First-principles data

When the Re_Mo defect in cubic MoCoGa (F4̄3m) (1/8 substitution) is calculated with SCAN+rVV10 (remark: doubtful: it includes the strain energy of another functional's geometry), the substitution energy E_sub is 0.88 eV.